{"compound": "K2Ag2SiGeO6", "space_group": "C2", "method": "MACE-MPA-0+D3(BJ) (machine-learned potential)", "volume [Å^3/atom]": 15}
{"compound": "tantalum zirconium silicide TaZrSi2", "space_group": "#166", "system": "+1% equibiaxial strain in (0001)", "method": "WC", "remark": "doubtful", "mean magnitude of the group velocity on the Fermi surface [10⁵ m/s]": 5.286}
{"compound": "spinel nickel germanate", "method": "DFT-r2SCAN", "theoretical band gap on the k-point mesh, which may exceed the true gap (0 if below 0.1 eV) [eV]": 2.26}
{"compound": "Sr3GeTe", "space_group": "#156", "method": "HSE06@PBE", "theoretical direct band gap [eV]": 1.049}
{"compound": "cinnabar-type cadmium telluride", "space_group": "#152", "system": "-1.5% equibiaxial strain in (10-10)", "method": "DFT-PBE", "elastic strain energy [meV per atom]": 3.220, "average in-plane stress (σxx + σyy)/2 (tensile > 0) [GPa]": -1.022}
{"compound": "In4SiGe3O14", "space_group": "#166", "system": "-1% strain applied along the [1-100] axis", "method": "PET-OMat-S (machine-learned potential)", "volume [Å^3/atom]": 11}
{"compound": "layered perovskite distrontium ruthenate", "space_group": "#139", "system": "+2% equibiaxial strain in (100)", "method": "DFT-PBE", "unit cell dimension c [angstrom]": 13.14, "ρ [g/cm³]": 5.694, "⟨dNN⟩ [angstrom]": 2.151, "minimum first-shell distance around O [angstrom]": 1.909, "longest center-to-vertex distance in the O coordination polyhedron [angstrom]": 2.119, "strain component in the direction normal to (100) [%]": -1.625, "experimental value": "unstrained Sr2RuO4 (K2NiF4 type, I4/mmm): a = 3.871, c = 12.702 Å, density 5.911 g/cm³"}
{"compound": "ZrHfN2Br2", "system": "2D sheet", "method": "DFT-PBEsol", "CBM depth below vacuum [eV]": 4.3}
{"compound": "lead germanide Pb5Ge11", "space_group": "#156", "method": "WC", "remark": "doubtful: it includes the strain energy of another functional's geometry", "formation energy from the elements [eV atom⁻¹]": 0.2}
{"compound": "YTaO4", "space_group": "P-4m2", "system": "at 4.5 GPa", "method": "DFT-PBEsol", "length of lattice vector a [angstrom]": 3.535, "unit cell dimension c [angstrom]": 5.276, "ρ [g/cm³]": 8.406, "⟨dNN⟩ [angstrom]": 2.095, "experimental value": "YTaO4 (phase not stated) at ambient pressure: density 7.5 g/cm³ (Nb-activated phosphor)"}
{"compound": "MoHfCN", "space_group": "#160", "method": "optB88-vdW", "remark": "doubtful: it includes the strain energy of another functional's geometry", "formation energy from the elements [eV atom⁻¹]": -1.0}
{"compound": "Cd7S6Se", "space_group": "R3m", "method": "MS2", "directional harmonic mean hole mass ⟨1/mh*⟩⁻¹ [m_e]": 0.440}
{"compound": "magnesium zinc selenide MgZnSe2", "space_group": "#160", "system": "4.5 GPa", "method": "DFT-PBE", "theoretical electronic band gap [eV]": 1.9}
{"compound": "NiFeBP", "space_group": "#6", "system": "2 GPa", "method": "DFT-PBEsol", "longest center-to-vertex distance in the P coordination polyhedron [angstrom]": 2.342, "volumetric change [%]": -0.817}
{"compound": "lead zirconium chromium oxide Pb2ZrCrO6", "space_group": "#25", "method": "PBE+U", "magnetic moment per atom [Bohr magnetons per atom]": 0.0}
{"compound": "indium sodium oxide InNaO", "space_group": "#123", "method": "DFT-PBE", "remark": "doubtful: it includes the strain energy of another functional's geometry", "formation energy from the elements [eV atom⁻¹]": -0.9}
{"compound": "TaW3Mo2", "space_group": "Cm", "system": "-2% uniaxial strain along [010]", "method": "DFT-r2SCAN", "DOS within ~0.2 eV of EF [states/eV per atom]": 0.378, "elastic strain energy [meV per atom]": 7.252, "stress along the uniaxial loading direction (positive for tension) [GPa]": -6.902}
{"compound": "intermetallic Au2AgSn", "space_group": "#187", "system": "+2% equibiaxial strain in (0001)", "method": "PET-OMAD-S (machine-learned potential)", "elastic strain energy [meV per atom]": 5.617, "average in-plane stress (σxx + σyy)/2 (tensile > 0) [GPa]": 2.163}
{"compound": "magnesium zinc oxide MgZn3O4", "space_group": "#6", "method": "DFT (LDA)", "remark": "doubtful: it includes the strain energy of another functional's geometry", "formation energy from the elements [eV atom⁻¹]": -2.0}
{"compound": "sodium potassium hydride NaK3H4", "space_group": "#47", "method": "PET-OMat-S (machine-learned potential)", "remark": "without LO-TO splitting", "highest phonon wavenumber at q = 0 (without LO–TO splitting) [cm^-1]": 814}
{"compound": "Mg4SSeTe2", "space_group": "Cm", "method": "PET-OMAD-S (machine-learned potential)", "formation energy from the elements [eV atom⁻¹]": -1.0}
{"compound": "niobium zirconium nitride Nb3Zr2N5", "space_group": "#166", "method": "DFT-PBE", "volume [Å^3/atom]": 11}
{"compound": "Ga4Al4NP7", "space_group": "Cm", "system": "+1.2% shear strain between [001] and [010]", "method": "GFN1-xTB (tight binding)", "elastic strain energy [meV per atom]": 0.364, "stress in shear [GPa]": 0.474}
{"compound": "Ga4TeSe2S", "space_group": "#156", "method": "GW (G0W0 from PBE)", "theoretical direct band gap [eV]": 1.174}